Simulation summary

crystal  space group  system  theory  remark  result
wurtzite magnesium selenide  -  +2.4% (10-10) biaxial strain, out-of-plane dimension fixed  DFT-LDA  -  energy relative to the unstrained cell 9.982 meV/atom; mean in-plane stress, positive in tension 2.469 GPa
monoclinic In2TiF6  No. 12  +3% shear deformation between [001] and [010]  PET-MAD-S 1.6 (machine-learned potential)  -  energy relative to the unstrained cell 0.125 meV/atom; shear stress 0.057 GPa
cubic Sc3InN4  No. 221  under uniaxial strain of -3% in the [111] direction, other dimensions fixed  r2SCAN meta-GGA  -  energy relative to the unstrained cell 14.66 meV/atom; uniaxial stress, positive in tension -12.92 GPa
rhombohedral SiGe3  No. 160  +1.5% biaxial strain parallel to (0001)  rev-vdW-DF2  -  energy relative to the unstrained cell 5.014 meV/atom; mean in-plane stress, positive in tension 2.244 GPa
tetragonal WPd2Ag  No. 123  -0.75% biaxial strain parallel to (001)  EAM (force field)  -  energy relative to the unstrained cell 0.713 meV/atom; mean in-plane stress, positive in tension -0.962 GPa
Sc2TeSe3  P1  -3% biaxial strain in the (010) plane  DFT (PBEsol)  -  energy relative to the unstrained cell 10.17 meV/atom; mean in-plane stress, positive in tension -2.346 GPa
CuBC4N4  P-43m  -3% uniaxial strain along [001]  MACE-MPA-0 (machine-learned potential)  -  energy relative to the unstrained cell 0.333 meV/atom; uniaxial stress, positive in tension -0.222 GPa
tetragonal Cs3RbTe2  No. 115  +1.5% biaxial strain parallel to (001)  r2SCAN meta-GGA  -  energy relative to the unstrained cell 1.465 meV/atom; mean in-plane stress, positive in tension 0.268 GPa
monoclinic Li2Zn2AsP  No. 8  +1.2% uniaxial strain parallel to [100]  DFT (PBEsol)  -  energy relative to the unstrained cell 0.737 meV/atom; uniaxial stress, positive in tension 1.267 GPa
Ba2BeN2  I4/mmm  -0.75% uniaxial strain along [100]  PBEsol+D3(BJ)  -  energy relative to the unstrained cell 0.301 meV/atom; uniaxial stress, positive in tension -0.672 GPa
antifluorite dimagnesium silicide  -  +2.4% uniaxial strain parallel to [001]  DFT-LDA  -  energy relative to the unstrained cell 4.362 meV/atom; uniaxial stress, positive in tension 2.795 GPa
monoclinic Ba2Sn3O8  No. 12  +0.75% biaxial strain parallel to (001)  SevenNet-l3i5 (machine-learned potential)  -  energy relative to the unstrained cell 0.673 meV/atom; mean in-plane stress, positive in tension 0.846 GPa
rhombohedral Cs3K2AgSb2  No. 166  -1.5% biaxial strain parallel to (0001)  r2SCAN+SOC  -  energy relative to the unstrained cell 2.368 meV/atom; mean in-plane stress, positive in tension -0.626 GPa
tetragonal Pb6CdSe7  No. 139  +1% (110) biaxial strain, out-of-plane dimension fixed  GFN1-xTB (tight binding)  -  energy relative to the unstrained cell 3.611 meV/atom; mean in-plane stress, positive in tension 2.071 GPa
InGa3PSb3  P3m1  -2% uniaxial strain along [1-100]  HSE06 hybrid DFT  -  energy relative to the unstrained cell 2.812 meV/atom; uniaxial stress, positive in tension -1.650 GPa
orthorhombic copper germanium selenide  -  -0.5% biaxial strain parallel to (001)  PET-MAD-S 1.6 (machine-learned potential)  -  energy relative to the unstrained cell 0.227 meV/atom; mean in-plane stress, positive in tension -0.337 GPa
rhombohedral Ge5SSe3Te  No. 160  -0.5% biaxial strain parallel to (0001)  DFT-LDA  doubtful: it relaxed to a cell whose proportions differ from the given one's by over 8%  energy relative to the unstrained cell 0.410 meV/atom; mean in-plane stress, positive in tension -0.569 GPa
tetragonal SnPb2CGe2  No. 119  +3.6% shear deformation between [001] and [110]  MACE-MPA-0 (machine-learned potential)  -  energy relative to the unstrained cell 2.824 meV/atom; shear stress 0.958 GPa
monoclinic Ga2Al3O8  No. 12  -2% biaxial strain parallel to (010)  SevenNet-0 (machine-learned potential)  -  energy relative to the unstrained cell 7.716 meV/atom; mean in-plane stress, positive in tension -6.197 GPa
cinnabar (mercuric sulfide)  No. 154  -4.5% biaxial strain parallel to (10-10)  MACE-MPA-0+D3(BJ) (machine-learned potential)  -  energy relative to the unstrained cell 18.15 meV/atom; mean in-plane stress, positive in tension -2.896 GPa
rhombohedral Sc2InAlN4  No. 166  +1.5% biaxial strain parallel to (0001)  r2SCAN meta-GGA  -  energy relative to the unstrained cell 7.280 meV/atom; mean in-plane stress, positive in tension 7.237 GPa
Tl2HSeBr  P21/m  +2.4% biaxial strain in the (001) plane  r2SCAN+rVV10  -  energy relative to the unstrained cell 2.088 meV/atom; mean in-plane stress, positive in tension 0.506 GPa
wurtzite cadmium(II) sulfide  -  under uniaxial strain of +2% in the [11-20] direction, other dimensions fixed  vdW-DF-C09  -  energy relative to the unstrained cell 2.502 meV/atom; uniaxial stress, positive in tension 1.581 GPa
tetragonal Hf2Ge  No. 140  -2% biaxial strain parallel to (001)  r2SCAN+SOC  doubtful  energy relative to the unstrained cell 15.61 meV/atom
monoclinic K2YBiS4  No. 10  +0.75% uniaxial strain parallel to [100]  PET-OMAD-S (machine-learned potential)  -  energy relative to the unstrained cell 0.313 meV/atom; uniaxial stress, positive in tension 0.522 GPa
zinc-blende InSb  F-43m  -2% uniaxial strain along [110]  DFT-LDA  -  energy relative to the unstrained cell 2.451 meV/atom; uniaxial stress, positive in tension -1.200 GPa
HfZrN2O  I4mm  +1% uniaxial strain along [110]  MACE-MPA-0 (machine-learned potential)  -  energy relative to the unstrained cell 1.068 meV/atom; uniaxial stress, positive in tension 1.924 GPa
gray elemental selenium  -  -0.8% biaxial strain parallel to (11-20)  PBEsol+D3  doubtful: it relaxed to a cell whose proportions differ from the given one's by over 8%  energy relative to the unstrained cell 1.034 meV/atom; mean in-plane stress, positive in tension -0.820 GPa
zinc-blende gallium(III) nitride  No. 216  +2.4% (110) biaxial strain, out-of-plane dimension fixed  r2SCAN meta-GGA  -  energy relative to the unstrained cell 18.81 meV/atom; mean in-plane stress, positive in tension 10.49 GPa
CdHg2ZnTeS3  Amm2  +4.5% shear strain between [010] and [001]  DFT (PBEsol)  -  energy relative to the unstrained cell 4.508 meV/atom; shear stress 1.249 GPa
cubic LaInF6  No. 225  +2% (001) biaxial strain, out-of-plane dimension fixed  DFT (PBEsol)  -  energy relative to the unstrained cell 10.19 meV/atom; mean in-plane stress, positive in tension 3.646 GPa
rhombohedral Ga7P3As3Sb  No. 160  under uniaxial strain of +2.4% in the [0001] direction, other dimensions fixed  DFT (PBEsol)  -  energy relative to the unstrained cell 5.630 meV/atom; uniaxial stress, positive in tension 3.296 GPa